First-principles data

When oxygen vacancy (V_O) in the vicinity of the Al<sub>2</sub>O<sub>3</sub>/Al<sub>0.25</sub>Ga<sub>0.75</sub>N(0001) interface (1.7 Å from the N-face Al<sub>0.25</sub>Ga<sub>0.75</sub>N (000-1) interface (interface 2) into the amorphous Al<sub>2</sub>O<sub>3</sub>, bonded to 3 Al) is calculated with TASK (remark: one site in one model; a metastable level in HSE06; a lower structure may be missing; the same calculation in HSE06 missed its lab check), the Fermi level position above the Al<sub>0.25</sub>Ga<sub>0.75</sub>N VBM where the stable charge state changes between +2 and +1 is 2.90 eV. When an N vacancy near the interface of Si<sub>3</sub>N<sub>4</sub> on polar Al<sub>0.25</sub>Ga<sub>0.75</sub>N surfaces (1.2 Å into the amorphous Si3N4 from interface 1, the metal face, (0001), of Al0.25Ga0.75N against Si3N4, at a site bonded to 1 Ga + 2 Si) is calculated with TASK (remark: one site in one model; one charge is only metastable; the glass itself may hold the carrier; the same calculation in HSE06 missed its lab check), the Fermi level position above the Al<sub>0.25</sub>Ga<sub>0.75</sub>N VBM where the stable charge state changes between +3 and +1 is 0.48 eV and the Fermi level position above the Al<sub>0.25</sub>Ga<sub>0.75</sub>N VBM where the stable charge state changes between +2 and +1 is 0.15 eV. When a Ga dangling bond (backed by three N) with added H near the interface of SiO2 on the polar faces of Al0.25Ga0.75N (in Al<sub>0.25</sub>Ga<sub>0.75</sub>N, 0.5 Å from the metal-polar Al<sub>0.25</sub>Ga<sub>0.75</sub>N(0001)/SiO<sub>2</sub> interface (no. 1)) is calculated with DFT-r2SCAN (remark: one site in one model; a metastable level in HSE06; a lower structure may be missing; a nearby site is lower; a lower state of another sort isn't counted; the same calculation in HSE06 missed its lab check), the Fermi level position above the Al<sub>0.25</sub>Ga<sub>0.75</sub>N VBM where the stable charge state changes between +1 and 0 is 0.27 eV. We ran DFT-HSE06 on V_N near the interface of coherently strained Al<sub>0.25</sub>Ga<sub>0.75</sub>N on GaN(0001) (4.2 Å into GaN from interface 1, Ga-polarity (0001) face of GaN touching Al<sub>0.25</sub>Ga<sub>0.75</sub>N, 4 bonds to Ga) (remark: one site in one model; this method missed its lab check) and found that its Fermi level position above the Al<sub>0.25</sub>Ga<sub>0.75</sub>N VBM where the stable charge state changes between +1 and 0 is 3.36 eV, its E<sub>CBM</sub>(Al<sub>0.25</sub>Ga<sub>0.75</sub>N) − ε(+1/0) is 0.36 eV, its Fermi level position above the GaN VBM where the stable charge state changes between 0 and -1 is 3.17 eV, its E<sub>CBM</sub>(GaN) − ε(0/-1) is 0.04 eV, its Fermi level position above the Al<sub>0.25</sub>Ga<sub>0.75</sub>N VBM where the stable charge state changes between 0 and -1 is 3.42 eV and its E<sub>CBM</sub>(Al<sub>0.25</sub>Ga<sub>0.75</sub>N) − ε(0/-1) is 0.30 eV.